Formula  Symmetry  Theory  Remark  Electron effective mass [m_e]
tetragonal Y3O4Br  P4/mmm  DFT-PBEsol  -  0.40
monoclinic SbGaO3  Cm  DFT-PBEsol  -  0.45
Sn2ZnO2Cl2  C2/m  DFT (r2SCAN)  -  0.47
cubic Be4FeSi  F-43m  DFT (r2SCAN)  doubtful  0.86
PdPbBr6  R-3m  BEEF-vdW  doubtful: the gap is so narrow that the bands may be inverted  0.22
triclinic P4Ta2O11  P-1  DFT (r2SCAN)  doubtful  2.06
trigonal Sn2GeSSe5  P3m1  mBEEF  -  0.47
rhombohedral MgPb4S4Se  R3m  DFT (r2SCAN)  -  0.27